{"compound": "CH3C(C)CHC(C)CH3 adsorbed on Ru(0001) with an N precoverage of 3.9 nm⁻²", "system": "periodic surface cell of 1.02 square nanometres", "method": "rev-vdW-DF2", "remark": "the layer rearranges into a higher form than its reference, and a lower one may exist; the search may have missed a lower arrangement of the layer", "net charge of the adsorbed species by Bader analysis [e]": -0.85, "change in work function due to adsorption [eV]": -0.88, "largest harmonic frequency of the adsorbed species [cm⁻¹]": 3028}